r²SCAN gives YbPt3 in Pm-3m a DOS near E$_F$ (about ±0.4 eV) of 0.735 states/eV per atom.
HSE03 predicts that Zn replacing Ni (Zn$_\text{Ni}$) in rhombohedral Ba$_3$CaNi in R$\bar{3}$m, rhombohedral (sublattice concentration 1/7) has a DOS near E$_F$ (about ±0.4 eV) of 0.825 states/eV per atom.
r²SCAN gives a neutral vacancy on the Ru sublattice (V$_\text{Ru}$) (next to 6 Ru, 1 Sb and 7 Ti) in orthorhombic Ti$_5$Ru$_6$Sb in Immm, orthorhombic (24-site supercell) (remark: doubtful: the average over energy may be far from the value at the Fermi level itself, and can even change the other way) a DOS near E$_F$ (about ±0.4 eV) of 0.226 states/eV per atom.
HSE predicts that a neutral In interstitial in Zr3Co2In3 in P31m (24-atom cell) has a DOS near E$_F$ (about ±0.4 eV) of 0.450 states/eV per atom.
GGA-PBEsol gives Zr replacing Ir (Zr$_\text{Ir}$) in cubic IrSn$_2$ in Fm$\bar{3}$m, cubic (sublattice concentration 1/8) a DOS near E$_F$ (about ±0.4 eV) of 0.455 states/eV per atom.
LDA predicts that a neutral interstitial C atom (C$_\text{i}$) in tetragonal BaPdCuSb$_2$ in P4/nmm, tetragonal (30-site supercell) has a DOS near E$_F$ (about ±0.4 eV) of 0.404 states/eV per atom.
r²SCAN+rVV10 gives tetragonal HfPt$_2$Ag in P4/mmm, tetragonal a DOS near E$_F$ (about ±0.4 eV) of 0.258 states/eV per atom.
GGA-PBEsol predicts that a neutral Ti antisite on the Nb site (Ti$_\text{Nb}$) (site 2 of 3) in trigonal Zr$_2$TiNb$_3$N$_6$ in P3m1, trigonal (48-site supercell) has a DOS near E$_F$ (about ±0.4 eV) of 0.373 states/eV per atom.
r²SCAN predicts that Sc replacing Nb (Sc$_\text{Nb}$) in tetragonal YNbSi in P4/nmm, tetragonal (sublattice concentration 1/8) has a DOS near E$_F$ (about ±0.4 eV) of 0.742 states/eV per atom.
GGA-PBEsol predicts that a neutral Ge vacancy (site 2 of 7) in Sn5Si2Ge7 in R3m (42-atom cell) (remark: doubtful: a label or description may not fit the structure that was computed) has a DOS near E$_F$ (about ±0.4 eV) of 0.209 states/eV per atom.
LDA predicts that Cu substituting for Pt in BaPt2 in Fd-3m (1 in 16) has a DOS near E$_F$ (about ±0.4 eV) of 0.469 states/eV per atom.
r²SCAN+D3(BJ) gives a neutral vacancy on the vanadium sublattice (v$_\text{V}$) (7-fold site) in monoclinic V$_2$Se$_3$ in C2/m, monoclinic (30-site supercell) (remark: doubtful) a DOS near E$_F$ (about ±0.4 eV) of 0.381 states/eV per atom, a spin polarization around the Fermi energy of -8.22 %, a net spin magnetic moment per cell of 4.804 Bohr magnetons and a highest spin moment of any atom of 1.421 Bohr magnetons.